Computed values

- Cd4ZnTe5 (R3m): HSE06 calculated least direct gap 1.52 eV; vs expt.: Cd0.8Zn0.2Te (alloy, F-43m): optical gap = 1.57 eV (300 K, transmission cut-on energy, optical transmission)
- cubic calcium stannate: HSE06 calculated least direct gap 4.57 eV